Simulation summary

According to DD-RSH-CAM, a scandium substitutional on gallium in zinc-blende GaSb has a d_min(Sc–Sb), q = 0 of 2.74 angstrom and a Sc displacement from the ideal lattice site, charge state 0 of 0.20 angstrom.